Compound; Symmetry; Method; Remark; Volume [Å³/atom]
Fe4Pt3Mn; Pmmm; hybrid DFT (HSE06); doubtful: the cell isn't fully relaxed; 14.3